DFT results

We ran DFT-r2SCAN on calcite-type SrCO3 in R-3c and found that its density is 3.40 g/cm³, its energy above competing phases is 53 meV/atom and its cohesive energy is 6.00 eV/atom. In experiments on SrCO3 (Pnma), the density is 3.7 g/cm³ (288 to 298 K).
We ran r2SCAN+rVV10 on As1 Rh4 Zn3 in P4/mmm and found that its density is 10.68 g/cm³, its energy above competing phases is 29 meV/atom, its cohesive energy is 4.41 eV/atom and its states at Fermi level is 0.25 per eV per atom.
When Ge1 Ir1 Y1 in Pnma is calculated with DFT-r2SCAN, the density is 10.49 g/cm³, the energy above competing phases is -34 meV/atom, the cohesive energy is 6.06 eV/atom and the states at Fermi level is 0.32 per eV per atom.
When Al2 Bi2 Te5 in P-3m1 is calculated with vdW-DF-cx, the density is 7.03 g/cm³, the energy above competing phases is 98 meV/atom and the states at Fermi level is 0.43 per eV per atom.
When Ga2 Ge1 Se1 in I-42d is calculated with DFT-r2SCAN, the density is 5.09 g/cm³, the energy above competing phases is -6 meV/atom and the cohesive energy is 3.37 eV/atom.
When K2Na2Gd4Nb2O13 in C2/c is calculated with DFT-r2SCAN, the density is 5.64 g/cm³, the energy above competing phases is -7 meV/atom and the cohesive energy is 6.12 eV/atom.
We ran DFT-r2SCAN on YCoNi in Imma and found that its density is 7.46 g/cm³, its energy above competing phases is 60 meV/atom, its cohesive energy is 4.71 eV/atom and its states at Fermi level is 0.71 per eV per atom.
When ScCu4In in F-43m is calculated with DFT-r2SCAN, the density is 7.97 g/cm³, the energy above competing phases is -62 meV/atom, the cohesive energy is 3.97 eV/atom and the states at Fermi level is 0.07 per eV per atom.
We ran r2SCAN+rVV10 on Bi2 S2 Se1 in R-3m and found that its density is 6.86 g/cm³, its energy above competing phases is 42 meV/atom and its cohesive energy is 3.20 eV/atom.
When Be15 Cu2 Zr2 in R-3m is calculated with DFT-r2SCAN, the density is 3.97 g/cm³, the energy above competing phases is 4 meV/atom, the cohesive energy is 4.26 eV/atom and the states at Fermi level is 0.21 per eV per atom.
We ran DFT-r2SCAN on Fe8 Si1 in I4/mmm and found that its density is 7.47 g/cm³, its energy above competing phases is 80 meV/atom, its cohesive energy is 4.70 eV/atom and its states at Fermi level is 0.58 per eV per atom.
We ran DFT-r2SCAN on Ge1 In4 S3 in I4/mmm and found that its density is 5.89 g/cm³, its energy above competing phases is 102 meV/atom, its cohesive energy is 3.23 eV/atom and its states at Fermi level is 0.24 per eV per atom.
When Co2 Fe1 Mn1 in Fm-3m is calculated with DFT-r2SCAN, the density is 8.27 g/cm³, the energy above competing phases is 19 meV/atom, the cohesive energy is 4.52 eV/atom and the states at Fermi level is 0.38 per eV per atom.
When NbMn2 Laves phase is calculated with DFT-r2SCAN, the density is 7.65 g/cm³, the energy above competing phases is -38 meV/atom, the cohesive energy is 4.35 eV/atom and the states at Fermi level is 0.78 per eV per atom.
When Al2 Mg1 S4 in I-4 is calculated with r2SCAN+rVV10, the density is 2.25 g/cm³, the energy above competing phases is 22 meV/atom and the cohesive energy is 4.48 eV/atom.
We ran r2SCAN+U on Mn2(PO4)3 in R-3 and found that its density is 3.24 g/cm³, its energy above competing phases is 82 meV/atom and its states at Fermi level is 0.43 per eV per atom.
We ran DFT-r2SCAN on Ga2 Mo1 Ni9 in P4/mmm and found that its density is 9.43 g/cm³, its energy above competing phases is -1 meV/atom, its cohesive energy is 4.64 eV/atom and its states at Fermi level is 0.38 per eV per atom.
We ran r2SCAN+rVV10 on Al3 Ba3 N5 in P-1 and found that its density is 5.29 g/cm³, its energy above competing phases is 40 meV/atom and its cohesive energy is 5.05 eV/atom.
We ran DFT-r2SCAN on Cu1 Hf2 Pt3 in P4mm and found that its density is 16.77 g/cm³, its energy above competing phases is 23 meV/atom, its cohesive energy is 6.64 eV/atom and its states at Fermi level is 0.29 per eV per atom.
We ran DFT-r2SCAN on Ba1 P3 Rh5 in Cmcm and found that its density is 8.39 g/cm³, its energy above competing phases is 75 meV/atom, its cohesive energy is 5.24 eV/atom and its states at Fermi level is 0.35 per eV per atom.
We ran DFT-r2SCAN on Cs3 Na1 Pb4 in Cmcm and found that its density is 5.74 g/cm³, its energy above competing phases is -17 meV/atom and its cohesive energy is 2.20 eV/atom.
When Ca2 La1 O6 Ru1 in Pc is calculated with r2SCAN+rVV10, the density is 5.28 g/cm³, the energy above competing phases is -18 meV/atom and the cohesive energy is 6.02 eV/atom.
We ran DFT-r2SCAN on F6 Mg2 Pb1 in P-31m and found that its density is 4.90 g/cm³, its energy above competing phases is 24 meV/atom and its cohesive energy is 4.67 eV/atom.
We ran DFT-PBEsol on As2 Ga1 Ni7 in I4/mmm and found that its density is 8.59 g/cm³, its energy above competing phases is 33 meV/atom and its states at Fermi level is 0.36 per eV per atom.
When In1 Sn1 Zr1 in I41/amd is calculated with DFT-r2SCAN, the density is 7.90 g/cm³, the energy above competing phases is 56 meV/atom, the cohesive energy is 4.15 eV/atom and the states at Fermi level is 0.33 per eV per atom.
We ran DFT-r2SCAN on rock-salt ScN in Fm-3m and found that its density is 4.30 g/cm³ and its cohesive energy is 6.59 eV/atom. Experimentally, ScN (Fm-3m) has a density of 4.21 g/cm³ (cubic, theoretical (fully dense) density) and a cohesive energy of 6.7 eV per atom (rock-salt).
We ran DFT-PBEsol on BaN2 in C2/c and found that its density is 5.16 g/cm³, its energy above competing phases is -228 meV/atom and its states at Fermi level is 0.46 per eV per atom.
We ran DFT-r2SCAN on Hg5 Sr1 in P6/mmm and found that its density is 10.95 g/cm³, its energy above competing phases is 105 meV/atom, its cohesive energy is 0.91 eV/atom and its states at Fermi level is 0.42 per eV per atom.
When Ag4TeSe2 in C2/m is calculated with DFT-r2SCAN, the density is 6.89 g/cm³, the energy above competing phases is 62 meV/atom and the cohesive energy is 2.74 eV/atom.
When Ge1 I8 In2 in C2/m is calculated with r2SCAN+rVV10, the density is 4.79 g/cm³, the energy above competing phases is 30 meV/atom and the cohesive energy is 2.41 eV/atom.
We ran DFT-r2SCAN on AgAsO2 in C2 and found that its density is 5.35 g/cm³, its energy above competing phases is 53 meV/atom and its cohesive energy is 3.74 eV/atom.
We ran DFT-r2SCAN on Ge1 Hf1 Mn1 in P-62m and found that its density is 10.23 g/cm³, its energy above competing phases is -129 meV/atom, its cohesive energy is 5.12 eV/atom and its states at Fermi level is 0.39 per eV per atom.